Simulation summary

crystal	space group	method	elastic shear modulus [GPa]	tensile modulus [GPa]	Poisson coefficient	crystal density [g/cm³]	B [GPa]	universal anisotropy
Au5ZnBi intermetallic	P4/mmm, no. 123	DFT (r2SCAN)	23.9	66.7	0.40	15	110	0.80
IrCu5Al6 intermetallic	Immm, no. 71	DFT (r2SCAN)	61.5	163	0.32	7.15	153	3.8
KVHBP2O9	P-1	r2SCAN+U	40.0	100	0.26	2.97	64.5	0.79
NbZn2Ga	P4/mmm	DFT (r2SCAN)	89.3	221	0.24	8.14	140	0.02